| Compound | Case | Method | Result |
|---|---|---|---|
| reactant complex of the gas-phase ligand exchange SiH(N(CH3)2)3 + Al(CH3)3 → SiH(CH3)(N(CH3)2)2 + Al(N(CH3)2)(CH3)2 | S = 0 | ωB97X-D3(BJ) | aluminum–nitrogen distance for the bond that the reaction forms 2.10 angstrom; Al-N Mayer bond order (bond formed by the reaction) 0.41 |
| gas-phase ligand exchange AlH(CH3)2 + Si(CH3)3(N(CH3)2) → AlH(N(CH3)2)(CH3) + Si(CH3)4 | - | ωB97X-D3(BJ) | Al-N distance (new bond, first product) 1.78 angstrom; Mayer bond order of the new Al-N bond in the first product 1.17; Hirshfeld charge of Al in the first product 0.53 e; d(Si–C) of the new bond in the second product 1.88 angstrom; Mayer's bond order for the new silicon-carbon bond in the second-listed product 1.12; q(Si) (Hirshfeld, second product) 0.39 e |